| crystal | case | theory | remark | result |
|---|---|---|---|---|
| the gas-phase reaction Ge(CH2SiMe3)Cl3 → GeCl3 + CH2SiMe3 | - | ωB97M(2)//PBE0-D3(BJ) | - | bond dissociation enthalpy at 298 K 345.1 kJ/mol |
| fluorinated (-111) surface of monoclinic HfO2 with 18.3 F atoms per nm² | reaction Hf(py)2* + 4 F* → Hf vacancy + HfF4(py)2(g) (py = pyridine) at a top Hf atom (originally bonded to already come out onto the surface, 6.3 Å from its site, and has 6 F), in a rebuilt form of the surface, 1.31 nm² cell | RPBE//r2SCAN+rVV10 | not checked against measurements; crowded by its periodic images; the surface has many rebuilt forms, and lower ones may exist; the surface is metastable, as it has a lower form | desorption energy of the etch product 0.56 eV |